{"formula": "amorphous 3:2:1 indium-gallium-zinc oxide", "case": "Ga atom (bonded to 4 O; 3.65 Å from the defect) at an O vacancy (charge 0; the missing O was bonded to 2 In, 1 Ga and 1 Zn; nearest metals In at 1.7 Å, Ga at 1.8 Å, Zn at 2.2 Å, In at 2.4 Å and In at 3.4 Å)", "xc": "LAK on r2SCAN geometries", "remark": "such values missed their lab check; a learned potential made the glass", "nuclear quadrupole coupling constant C_Q of ⁷¹Ga [MHz]": 9.1}
{"formula": "amorphous oxide of Ga and Zn in the atomic ratio 5:1", "case": "Ga atom (neighbours O at 1.78, 1.79 and 1.83 Å; H at 1.70 Å; nearest metal Ga at 2.90 Å; 1.7 Å from the defect) at an O vacancy holding one H (charge +1; as H on metal; the missing O was bonded to 2 Ga and 1 Zn; nearest metals Ga at 2.0 Å, Ga at 2.0 Å, Zn at 2.6 Å, Ga at 3.1 Å and Ga at 3.3 Å)", "xc": "r2SCAN meta-GGA", "remark": "such values missed their lab check; a learned potential made the glass", "nuclear quadrupole coupling constant C_Q of ⁷¹Ga [MHz]": 23.7, "ηQ": 0.19}
{"formula": "amorphous oxide of In and Ga in the atomic ratio 1:5", "case": "Ga atom (neighbours O at 1.81, 1.83, 1.88 and 2.07 Å; nearest metal Ga at 2.84 Å; 2.88 Å from the defect) at an O vacancy (charge +2; the missing O was bonded to 1 In and 2 Ga; nearest metals In at 2.3 Å, Ga at 2.5 Å, Ga at 2.9 Å, Ga at 3.1 Å and Ga at 3.3 Å)", "xc": "HSE06 on r2SCAN geometries", "remark": "such values missed their lab check; a learned potential made the glass; includes a lasting rearrangement of the glass", "nuclear quadrupole coupling constant C_Q of ⁷¹Ga [MHz]": 36.2, "ηQ": 0.65}
{"formula": "amorphous In-Ga-Zn oxide (In:Ga:Zn = 2:3:1)", "case": "Ga atom (bonded to 4 O; 2.79 Å from the defect) at an O vacancy holding one H (charge +1; as H on metal; the missing O was bonded to 1 In and 2 Ga; nearest metals Ga at 1.6 Å, In at 2.5 Å, Ga at 2.8 Å, Ga at 2.8 Å and In at 3.2 Å)", "xc": "LAK on r2SCAN geometries", "remark": "such values missed their lab check; a learned potential made the glass; includes a lasting rearrangement of the glass; the sign means little, as η is near 1", "nuclear quadrupole coupling constant C_Q of ⁷¹Ga [MHz]": -9.4}
{"formula": "amorphous 1:4:1 indium-gallium-zinc oxide", "case": "Ga atom (bonded to 4 O at 1.82 to 1.89 Å) (the lower in coupling of 2 such), pristine, quenched model 3", "xc": "LAK on r2SCAN geometries", "remark": "such values missed their lab check; a learned potential made the glass", "nuclear quadrupole coupling constant C_Q of ⁷¹Ga [MHz]": -17.6}
{"formula": "amorphous oxide of Ga and Zn in the atomic ratio 2:1", "case": "Ga atom (bonded to 4 O; 3.16 Å from the defect) at interstitial H (charge -1; as a hydroxyl; nearest metals Zn at 2.3 Å, Ga at 2.4 Å, Zn at 2.9 Å, Ga at 2.9 Å and Ga at 3.1 Å)", "xc": "HSE06 on r2SCAN geometries", "remark": "such values missed their lab check; a learned potential made the glass; metals trap two of the electrons; includes a lasting rearrangement of the glass", "nuclear quadrupole coupling constant C_Q of ⁷¹Ga [MHz]": -11.7}
{"formula": "amorphous Ga2O3", "case": "Ga atom (neighbours O at 1.84, 1.85, 1.90 and 1.92 Å; nearest metal Ga at 2.95 Å; 1.72 Å from the defect) at an O vacancy (charge +2; the missing O was bonded to 3 Ga; nearest metals Ga at 1.7 Å, Ga at 2.1 Å, Ga at 2.8 Å, Ga at 3.1 Å and Ga at 3.6 Å)", "xc": "LAK on r2SCAN geometries", "remark": "such values missed their lab check; a learned potential made the glass; includes a lasting rearrangement of the glass", "nuclear quadrupole coupling constant C_Q of ⁷¹Ga [MHz]": 17.4, "ηQ": 0.71}
{"formula": "InGaZnO4 (amorphous, quench rate = 270 K/ps)", "case": "Ga atom (bonded to 4 O; 2.97 Å from the defect) at interstitial H (charge +1; as a hydroxyl; nearest metals Zn at 2.3 Å, Zn at 2.5 Å, Ga at 2.7 Å, Ga at 3.0 Å and In at 3.0 Å)", "xc": "r2SCAN meta-GGA", "remark": "such values missed their lab check; a learned potential made the glass", "nuclear quadrupole coupling constant C_Q of ⁷¹Ga [MHz]": 14.3, "ηQ": 0.54}
{"formula": "amorphous In-Ga oxide (In:Ga = 1:2)", "case": "Ga atom (neighbours O at 1.81, 1.85 and 1.87 Å; H at 1.59 Å; nearest metal In at 3.35 Å; 1.59 Å from the defect) at an O vacancy holding one H (charge -1; as H on metal; the missing O was bonded to 3 Ga; nearest metals Ga at 1.6 Å, Ga at 2.1 Å, Ga at 2.9 Å, In at 3.1 Å and In at 3.4 Å)", "xc": "LAK on r2SCAN geometries", "remark": "such values missed their lab check; a learned potential made the glass; metals trap two of the electrons, and in HSE06 such forms are almost never as stable as charge +1; includes a lasting rearrangement of the glass", "nuclear quadrupole coupling constant C_Q of ⁷¹Ga [MHz]": 18.5, "ηQ": 0.52}
{"formula": "amorphous oxide of Ga and Zn in the atomic ratio 1:1", "case": "Ga atom (bonded to 4 O; 3.68 Å from the defect) at interstitial H (charge -1; as a hydroxyl; nearest metals Ga at 2.5 Å, Zn at 2.6 Å, Zn at 2.7 Å, Ga at 2.7 Å and Ga at 3.6 Å)", "xc": "LAK on r2SCAN geometries", "remark": "such values missed their lab check; a learned potential made the glass; metals trap two of the electrons; includes a lasting rearrangement of the glass; the sign means little, as η is near 1", "nuclear quadrupole coupling constant C_Q of ⁷¹Ga [MHz]": 9.8}
{"formula": "amorphous In-Ga-Zn oxide (In:Ga:Zn = 1:2:1)", "case": "Ga atom (bonded to 4 O; 3.65 Å from the defect) at an O vacancy (charge 0; the missing O was bonded to 1 In, 1 Ga and 1 Zn; nearest metals Ga at 1.6 Å, Zn at 1.8 Å, In at 2.5 Å, Zn at 3.2 Å and Ga at 3.3 Å)", "xc": "LAK on r2SCAN geometries", "remark": "such values missed their lab check; a learned potential made the glass", "nuclear quadrupole coupling constant C_Q of ⁷¹Ga [MHz]": -22.6}
{"formula": "amorphous oxide of In and Ga in the atomic ratio 2:1", "case": "Ga atom (bonded to 4 O; 2.83 Å from the defect) at interstitial H (charge +1; as a hydroxyl; nearest metals Ga at 2.4 Å, In at 2.6 Å, Ga at 2.8 Å, Ga at 2.9 Å and In at 3.0 Å)", "xc": "r2SCAN meta-GGA", "remark": "such values missed their lab check; a learned potential made the glass", "nuclear quadrupole coupling constant C_Q of ⁷¹Ga [MHz]": -15.7, "ηQ": 0.51}
{"formula": "amorphous oxide of In and Ga in the atomic ratio 1:1", "case": "Ga atom (bonded to 6 O; 2.78 Å from the defect) at interstitial H (charge -1; as a hydroxyl; nearest metals Ga at 2.4 Å, In at 2.5 Å, In at 2.6 Å, Ga at 2.6 Å and Ga at 2.8 Å)", "xc": "r2SCAN meta-GGA", "remark": "such values missed their lab check; a learned potential made the glass; it may ionize in a larger cell; metals trap two of the electrons, and in HSE06 such forms are almost never as stable as charge +1; includes a lasting rearrangement of the glass", "nuclear quadrupole coupling constant C_Q of ⁷¹Ga [MHz]": -16.5, "ηQ": 0.09}